BaNaMg2In2 (P-3m1, #164) was studied in DFT (r2SCAN), where its enthalpy of formation equals -0.3 eV/atom.